Computed values

[r2SCAN+rVV10//rev-vdW-DF2] cyclo-CH2CH2CH2CHCHCH adsorption structure on Ir(100) (remark: the same calculation in rev-vdW-DF2 missed its lab check): formation energy w.r.t. CH4(g) + H2(g) = 3.88 eV